| crystal | case | theory | remark | Bader charge of Ge (ground state) [e] | Bader charge of Ge (with the core hole, counting its charge) [e] |
|---|---|---|---|---|---|
| bare Ge(100), with buckled dimers (p(2×2)) | surface Ge atom (bonded to 3 Ge, and to Si of the adsorbate; 0.5 Å below the adsorbate-free surface's top heavy atom) beside reacted SiH2I2 (split into H2ISi (on Ge) and I (on Ge)), coverage 0.78 per nm² | r2SCAN on r2SCAN+rVV10 geometries | other products may be lower | -0.09 | -0.57 |